Crystal	Space group	System	Method	Formation energy from the elements [eV atom⁻¹]
HfSSe	Cm, No. 8	2D slab, 1 ML	PBE+D3(BJ)	-1.42